DFT results

Calculations on Pd3PtBi4 (space group Cm) with r2SCAN yield an average atomic basin volume of palladium from Bader analysis of 18.9 Å^3, an average atomic basin volume of platinum from Bader analysis of 21.5 Å^3 and an average atomic basin volume of bismuth from Bader analysis of 23.5 Å^3.
Calculations on PdNiMgO₄ (space group Imma) with r2SCAN+U yield an average atomic basin volume of magnesium from Bader analysis of 5.4 Å^3, an average atomic basin volume of nickel from Bader analysis of 8.6 Å^3, an average atomic basin volume of palladium from Bader analysis of 10.8 Å^3 and an average atomic basin volume of oxygen from Bader analysis of 12.9 Å^3.
With r2SCAN, we obtain for CoRh5Ir4 (space group P4/mmm) an average atomic basin volume of cobalt from Bader analysis of 10.5 Å^3, an average atomic basin volume of rhodium from Bader analysis of 13.4 Å^3 and an average atomic basin volume of iridium from Bader analysis of 14.9 Å^3.
Calculations on Ni₂₆Ce₉P₁₂ (space group P-6m2) with r2SCAN yield an average atomic basin volume of cerium from Bader analysis of 18.3 Å^3, an average atomic basin volume of nickel from Bader analysis of 12.3 Å^3 and an average atomic basin volume of phosphorus from Bader analysis of 15.6 Å^3.
With r2SCAN, we obtain for PtYGe (space group P-6m2) an average atomic basin volume of yttrium from Bader analysis of 14.6 Å^3, an average atomic basin volume of platinum from Bader analysis of 25.3 Å^3 and an average atomic basin volume of germanium from Bader analysis of 19.7 Å^3.
With r2SCAN+U, we obtain for KNi₄P₃O₁₂ (space group Pnnm) an average atomic basin volume of potassium from Bader analysis of 19.8 Å^3, an average atomic basin volume of nickel from Bader analysis of 9.4 Å^3, an average atomic basin volume of phosphorus from Bader analysis of 2.8 Å^3 and an average atomic basin volume of oxygen from Bader analysis of 14.1 Å^3.
Calculations on Al₄IrSrSi₂ (space group P4/mmm) with r2SCAN yield an average atomic basin volume of strontium from Bader analysis of 17.9 Å^3, an average atomic basin volume of iridium from Bader analysis of 41.0 Å^3, an average atomic basin volume of aluminum from Bader analysis of 7.6 Å^3 and an average atomic basin volume of silicon from Bader analysis of 29.4 Å^3.
With r2SCAN, we obtain for AlPt₅Sb (space group P4/mmm) an average atomic basin volume of platinum from Bader analysis of 18.9 Å^3, an average atomic basin volume of aluminum from Bader analysis of 5.1 Å^3 and an average atomic basin volume of antimony from Bader analysis of 17.0 Å^3.
With r2SCAN, we obtain for ZrCe₂Ca₃N₆ (space group C2/m) an average atomic basin volume of calcium from Bader analysis of 12.3 Å^3, an average atomic basin volume of cerium from Bader analysis of 16.4 Å^3, an average atomic basin volume of zirconium from Bader analysis of 11.4 Å^3 and an average atomic basin volume of nitrogen from Bader analysis of 16.2 Å^3.
Calculations on Au₃Ba₆Br₂ (space group C2/m) with r2SCAN yield an average atomic basin volume of barium from Bader analysis of 38.4 Å^3, an average atomic basin volume of gold from Bader analysis of 48.4 Å^3 and an average atomic basin volume of bromine from Bader analysis of 44.7 Å^3.
Calculations on MgKSbTe₃ (space group P2₁/m) with r2SCAN+rVV10 yield an average atomic basin volume of potassium from Bader analysis of 23.0 Å^3, an average atomic basin volume of magnesium from Bader analysis of 7.2 Å^3, an average atomic basin volume of antimony from Bader analysis of 25.9 Å^3 and an average atomic basin volume of tellurium from Bader analysis of 50.3 Å^3.
With r2SCAN, we obtain for SrSO₄ (space group Cmcm) an average atomic basin volume of strontium from Bader analysis of 16.9 Å^3, an average atomic basin volume of sulfur from Bader analysis of 3.5 Å^3 and an average atomic basin volume of oxygen from Bader analysis of 16.7 Å^3.
Calculations on Y3MgIr3Zn2 (space group Amm2) with r2SCAN yield an average atomic basin volume of yttrium from Bader analysis of 15.0 Å^3, an average atomic basin volume of magnesium from Bader analysis of 6.3 Å^3, an average atomic basin volume of iridium from Bader analysis of 30.5 Å^3 and an average atomic basin volume of zinc from Bader analysis of 15.7 Å^3.
With r2SCAN, we obtain for Zn₃Nb₃Ti₂ (space group Pmmm) an average atomic basin volume of titanium from Bader analysis of 11.5 Å^3, an average atomic basin volume of niobium from Bader analysis of 18.3 Å^3 and an average atomic basin volume of zinc from Bader analysis of 17.0 Å^3.
With r2SCAN, we obtain for Ga₅Ni₂Sc₄ (space group P2/m) an average atomic basin volume of scandium from Bader analysis of 11.3 Å^3, an average atomic basin volume of nickel from Bader analysis of 17.4 Å^3 and an average atomic basin volume of gallium from Bader analysis of 21.6 Å^3.
With r2SCAN+rVV10, we obtain for MgGe₃Br₈ (space group R-3m) an average atomic basin volume of magnesium from Bader analysis of 6.0 Å^3, an average atomic basin volume of germanium from Bader analysis of 17.5 Å^3 and an average atomic basin volume of bromine from Bader analysis of 35.6 Å^3.
Calculations on Hf₄SbAs₂P (space group P-6m2) with r2SCAN yield an average atomic basin volume of hafnium from Bader analysis of 14.4 Å^3, an average atomic basin volume of antimony from Bader analysis of 30.4 Å^3, an average atomic basin volume of arsenic from Bader analysis of 24.8 Å^3 and an average atomic basin volume of phosphorus from Bader analysis of 24.6 Å^3.
With r2SCAN, we obtain for Al₂RhNi (space group Pmma) an average atomic basin volume of nickel from Bader analysis of 17.3 Å^3, an average atomic basin volume of rhodium from Bader analysis of 21.8 Å^3 and an average atomic basin volume of aluminum from Bader analysis of 5.5 Å^3.
With r2SCAN+U, we obtain for Ca2TaVO6 (space group P21/c) an average atomic basin volume of calcium from Bader analysis of 11.4 Å^3, an average atomic basin volume of tantalum from Bader analysis of 8.8 Å^3, an average atomic basin volume of vanadium from Bader analysis of 7.8 Å^3 and an average atomic basin volume of oxygen from Bader analysis of 12.9 Å^3.
Calculations on MoLaO₅ (space group P2₁/c) with r2SCAN yield an average atomic basin volume of lanthanum from Bader analysis of 18.8 Å^3, an average atomic basin volume of molybdenum from Bader analysis of 10.5 Å^3 and an average atomic basin volume of oxygen from Bader analysis of 16.4 Å^3.
Calculations on BiFeB₂O₆ (space group R-3) with r2SCAN+U yield an average atomic basin volume of bismuth from Bader analysis of 17.2 Å^3, an average atomic basin volume of iron from Bader analysis of 7.6 Å^3, an average atomic basin volume of boron from Bader analysis of 1.6 Å^3 and an average atomic basin volume of oxygen from Bader analysis of 13.4 Å^3.
With r2SCAN, we obtain for Mg3O(CO3)2 (space group I-42m) an average atomic basin volume of magnesium from Bader analysis of 4.8 Å^3, an average atomic basin volume of carbon from Bader analysis of 3.3 Å^3 and an average atomic basin volume of oxygen from Bader analysis of 16.3 Å^3.
Calculations on Ba3BiRh2O9 (space group P-3m1) with r2SCAN yield an average atomic basin volume of barium from Bader analysis of 22.0 Å^3, an average atomic basin volume of bismuth from Bader analysis of 14.7 Å^3, an average atomic basin volume of rhodium from Bader analysis of 10.5 Å^3 and an average atomic basin volume of oxygen from Bader analysis of 12.5 Å^3.
Calculations on Hf4N3 (space group I4/mmm) with r2SCAN yield an average atomic basin volume of hafnium from Bader analysis of 14.2 Å^3 and an average atomic basin volume of nitrogen from Bader analysis of 12.0 Å^3.
With r2SCAN+rVV10, we obtain for GaRb₅I₆ (space group C2/m) an average atomic basin volume of rubidium from Bader analysis of 30.4 Å^3, an average atomic basin volume of gallium from Bader analysis of 27.8 Å^3 and an average atomic basin volume of iodine from Bader analysis of 61.3 Å^3.
With r2SCAN, we obtain for Ga₈AgPd₂ (space group C2/m) an average atomic basin volume of palladium from Bader analysis of 19.8 Å^3, an average atomic basin volume of silver from Bader analysis of 18.5 Å^3 and an average atomic basin volume of gallium from Bader analysis of 17.1 Å^3.
Calculations on YFeSi2 (space group P21/m) with r2SCAN yield an average atomic basin volume of yttrium from Bader analysis of 14.9 Å^3, an average atomic basin volume of iron from Bader analysis of 14.2 Å^3 and an average atomic basin volume of silicon from Bader analysis of 18.0 Å^3.
With r2SCAN+rVV10, we obtain for Tl₂S₃ (space group Cmc2₁) an average atomic basin volume of thallium from Bader analysis of 29.6 Å^3 and an average atomic basin volume of sulfur from Bader analysis of 23.6 Å^3.
With r2SCAN, we obtain for Ru₂La₃ (space group R-3c) an average atomic basin volume of lanthanum from Bader analysis of 27.2 Å^3 and an average atomic basin volume of ruthenium from Bader analysis of 30.6 Å^3.
With r2SCAN, we obtain for Fe₂LaSiP (space group I4mm) an average atomic basin volume of lanthanum from Bader analysis of 20.4 Å^3, an average atomic basin volume of iron from Bader analysis of 12.7 Å^3, an average atomic basin volume of silicon from Bader analysis of 18.1 Å^3 and an average atomic basin volume of phosphorus from Bader analysis of 19.3 Å^3.
Calculations on Ca3AuSb2 (space group Pnma) with r2SCAN+rVV10 yield an average atomic basin volume of calcium from Bader analysis of 15.7 Å^3, an average atomic basin volume of gold from Bader analysis of 32.6 Å^3 and an average atomic basin volume of antimony from Bader analysis of 45.0 Å^3.
Calculations on HfVFe4 (space group F-43m) with r2SCAN yield an average atomic basin volume of hafnium from Bader analysis of 13.9 Å^3, an average atomic basin volume of vanadium from Bader analysis of 12.3 Å^3 and an average atomic basin volume of iron from Bader analysis of 13.9 Å^3.